PBEsol gives Cd3HgS2Te2 (space group P3m1) a V/N of 29.3 Å³ per atom.

r²SCAN gives W2NiAl3 (space group R-3m) (-4.5% uniaxial strain along [0001]) an a of 5.047 angstrom, a length of lattice vector c of 10.84 angstrom, a density of 10.57 g/cc, an average nearest-neighbour interatomic distance of 2.426 angstrom, a shortest center-to-vertex distance in the Ni coordination polyhedron of 2.321 angstrom and a maximum distance from Ni to its first-shell neighbors of 2.321 angstrom.

PET-OMat-S (machine-learned potential) predicts that Li7O2Cl3 (space group I4/mmm) has a V/N of 12.8 Å³ per atom.

r²SCAN gives LaTlSe2 (space group R-3m) an enthalpy of formation of -1.67 eV per atom.

PBEsol gives YCu3P (space group I4mm) (remark: without LO-TO splitting) a highest optical phonon frequency at Γ of 355 cm⁻¹.

GFN1-xTB (tight binding) gives SnSi11 (space group P-4m2) a ΘD (elastic) of 465.7 K.

r²SCAN gives ordered Sn0.5Ge0.5As (space group I-42d) (remark: doubtful: it relaxed to a cell whose proportions differ from the given one's by over 8%) a density of states N(E) averaged over approximately EF ± 0.4 eV of 0.327 states/eV per atom, a single-crystal elastic constant C11 of 90.37 GPa, a single-crystal elastic constant C12 of 51.00 GPa, a single-crystal elastic constant C13 of 34.62 GPa, a single-crystal elastic constant C33 of 29.79 GPa and a single-crystal elastic constant C44 of 17.91 GPa.

vdW-DF-cx gives ordered Sr0.75Ca0.25Sb2 (space group Cm) an enthalpy of formation of -0.76 eV per atom.

r2SCAN-L gives B2 NiMn (space group Pm-3m) (+1.6% uniaxial strain along [110], other dimensions held) a density of states N(E) averaged over approximately EF ± 0.2 eV of 0.708 states/eV per atom, a mean Fermi speed of 3.376 10⁵ m/s, a spin polarization around the Fermi energy of -54.90 %, a largest on-site spin moment of 3.720 μB, a strain energy Es of 1.465 meV/atom and a σ (uniaxial, tension positive) of 3.904 GPa.

r2SCAN+rVV10+SOC gives Pb2SnGeAs4 (space group I-4) a calculated bandgap of 0.00 eV.

PBEsol gives Hg2SiSe2S2 (space group P1) a V/N of 24.0 Å³ per atom.

PET-OMAD-S (machine-learned potential) predicts that Ga6AlP3As4 (space group R3m) has an enthalpy of formation of -0.36 eV per atom.

PBEsol+D3 predicts that Li2O (space group Fm-3m) (+1.6% uniaxial strain along [110]) has a strain energy Es of 0.991 meV/atom and a σ (uniaxial, tension positive) of 2.492 GPa.

MS2 predicts that NbMoSeTe3 (space group P3m1) (remark: doubtful: a missing or small moment may come from starting with too little spin, or none) has a largest on-site spin moment of 0.000 μB.

r²SCAN gives RbLiMgO2 (space group C2/m) a direction-averaged optical dielectric constant of 2.906 and a direction-averaged n(0) of 1.705.

vdW-DF2 gives MgGeSbAsO8 (space group Cm) an electron effective mass of 0.31 mₑ.